Calculated properties

Task: estimate the r²SCAN + spin-orbit coupling result for P2-type NaCoO$_2$.
Answer: spin splitting of the valence band 0.00 meV, VB spin-splitting coefficient α 0.00 eV Å, spin-splitting energy ΔE (CB) 0.00 meV and spin-splitting parameter α of the conduction band 0.00 eV Å